Simulation summary

[r²SCAN] intragranular diffusion of Al in bulk Mo (remark: this method missed its lab check): Al_Mo–V_Mo pair migration barrier = 1.48 eV